DFT results

CuNpPO (P4/nmm), (100) face, 3.7 Å film
functional: r2SCAN+SOC
max. atomic spin moment m$_s$: 3.328 μ_B